## tetragonal Co₂Ru₃ (I4/mmm), ε = +2.4% along [001], all other strain components zero
DFT (LDA) results
elastic strain energy: 9.527 meV/atom
uniaxial stress (tension positive): 10.40 GPa